compound & symmetry & case & theory & result \\
\hline
Al$_{5}$Co$_{2}$Zr$_{3}$ & P4/mbm, No. 127 & - & r2SCAN meta-GGA & bulk modulus B 136 GPa \\
BiPdSb & P2$_{1}$3, No. 198 & Sb-121 Moessbauer spectrometry & r2SCAN meta-GGA & isomer shift (IS) at the Sb site relative to InSb -1.13 mm/s; eQV_zz(Sb) -1.16 mm/s; EFG V$_{zz}$ (Sb) 2.64 ×10²¹ V/m²; EFG asymmetry parameter η at the Sb site 0.00 \\
BaSrBiMgO6 & F-43m & - & r2SCAN meta-GGA & magnetic moment 0.10 μ_B/atom \\
ZnAu$_{5}$Mg & P4/mmm, No. 123 & - & r2SCAN meta-GGA & optical dielectric constant (real part, 633 nm) -18; absorptive part ε$_{2}$ of the complex permittivity for 633 nm light 7.7 \\